IrB (iridium monoboride) (P6̄m2) by DFT (r2SCAN) → Vzz at the Ir nucleus -21.5 ×10²¹ V/m², ηQ(Ir) 0.00, Ir quadrupolar coupling magnitude 424 MHz, highest NQR transition frequency for Ir 212 MHz
Sr2V2O7 (C2/m), Mo on V's site by r2SCAN with HSE06 band edges → trap level Et − Ev (+1/0) 3.81 eV
FeMnLaSi₂ (I4̄m2) by r2SCAN + SOC → magneto-crystalline anisotropy energy density K_MCA 0.0080 MJ/m³, magnetocrystalline anisotropy (MCA) 0.0022 meV per magnetic atom
Zn₈TeSe₇ (F4̄3m), point defect Er_Zn, site 16e at 0.62 0.62 0.62, in the growth that favours it most by r2SCAN with HSE06 band edges (remark: further charges may be stable) → defect formation energy ΔHD,q (q = -1, EF = EV) 4.62 eV
MgCu₂GeTe₄ (I4̄2m), point defect F_Te by hybrid DFT (HSE06) → trap level Et − Ev (+1/−1) 0.29 eV, trap depth Ec − Et (+1/−1) 0.59 eV
Co₂SbTe₃ (Pm) by r2SCAN + SOC → orbital magnetic moment of antimony with spins along the b axis -0.001 μB, antimony orbital moment m_orb for the [1 0 0.85] spin direction 0.006 μB
Ta₂Bi₄O₁₁ (P1̄), point defect Ta_Bi, site 2i at 0.25 0.87 0.02, in the growth that favours it most by r2SCAN with HSE06 band edges (remark: further charges may be stable) → midgap formation energy 0.64 eV
ZnPdTi (P6̄2m) by DFT (r2SCAN) → Curie–Weiss temperature 154 K
(VₓFe₁₋ₓ)₂O₃ (x = 0.25) (R3̄c), random solid solution by r2SCAN+U → heat of mixing 2.3 meV per atom, interaction parameter Ω 0.031 eV per shared site, spin magnetisation per atom 0.00 μ_B/atom
Bi₃Au₂Ag₄ (C2/m), Au-197 Mossbauer data by DFT (r2SCAN) → gold quadrupole splitting Δ 1.42 mm/s, Vzz at the Au nucleus 13.4 ×10²¹ V/m², ηQ(Au) 0.13
HfRhPtIn (I-4m2) by DFT (r2SCAN) → Vzz at the Hf nucleus -4.48 ×10²¹ V/m², Hf quadrupolar coupling magnitude 365 MHz, highest NQR transition frequency for Hf 78.1 MHz
EuAuIn2 (Cmcm), 197Au Mössbauer spectrum by DFT (r2SCAN) → gold quadrupole splitting Δ -0.62 mm/s, Vzz at the Au nucleus -5.16 ×10²¹ V/m², ηQ(Au) 0.93
ZnSmPmLi (P4mm) by DFT (r2SCAN) → E above hull 44 meV per atom
pyrochlore lanthanum hafnate, point defect Nb_Hf, in the growth that favours it most by r2SCAN with HSE06 band edges → midgap formation energy -0.83 eV
AlZnPt₂Co₂Ti₂ (P4̄m2) by DFT (r2SCAN) → ηQ(Co) 0.02, Vzz at the Pt nucleus 1.65 ×10²¹ V/m², ηQ(Pt) 0.10
LaAu9Zn3 (C2/m) by DFT (r2SCAN) → ηQ(La) 0.54
In₃AgSe₅ (P1) by r2SCAN+rVV10 and r2SCAN → polaronic hole mass 0.58 m₀
RbIn(SeO4)2 (R-3), at 300 K by DFT (r2SCAN) → median lifetime of phonons carrying heat along the worst-conducting direction 3.6 ps
La8CuAu2 (C2/m), 197Au Mössbauer spectrum by DFT (r2SCAN) → gold quadrupole splitting Δ 2.30 mm/s, Vzz at the Au nucleus 21.3 ×10²¹ V/m², ηQ(Au) 0.34
MoZnTeO₆ (P2₁2₁2), point defect V_Mo by hybrid DFT (HSE06) → trap level Et − Ev (+2/+1) 1.33 eV, trap depth Ec − Et (+2/+1) 2.80 eV, trap level Et − Ev (+1/0) 1.44 eV, donor ionization energy (+1/0) 2.69 eV, trap level Et − Ev (0/−2) 1.66 eV, trap depth Ec − Et (0/−2) 2.47 eV
HgFe(SCN)4 (I-4) by DFT (r2SCAN) → rms atomic displacement of mercury per Cartesian direction at 298 K 0.196 Å, rms atomic displacement of iron per Cartesian direction at 298 K 0.189 Å, rms atomic displacement of carbon per Cartesian direction at 298 K 0.185 Å, rms atomic displacement of nitrogen per Cartesian direction at 298 K 0.208 Å, rms atomic displacement of sulfur per Cartesian direction at 298 K 0.201 Å
AuPt₂Fe (R3̄m) by DFT (r2SCAN) → Au quadrupolar coupling magnitude 62.3 MHz, highest NQR transition frequency for Au 31.2 MHz
PdMg₆O₈ (Fm3̄m), hole transport by HSE06 + SOC (remark: The holes are so heavy that they may hop rather than move in bands, which the calculation assumes) → maximum power factor per unit relaxation time (PF/τ) at room temperature 12 ×10¹⁰ W/(m K² s), maximum power factor per unit relaxation time (PF/τ) at 600 K 18 ×10¹⁰ W/(m K² s), maximum power factor per unit relaxation time (PF/τ) at 900 K 24 ×10¹⁰ W/(m K² s)
Mo₃WSe₄S₄ (P3m1) by HSE06 + SOC → thermoelectric power of the undoped crystal parallel to the c axis at 600 K 985 μV/K, thermoelectric power of the undoped crystal parallel to the c axis at 900 K 720 μV/K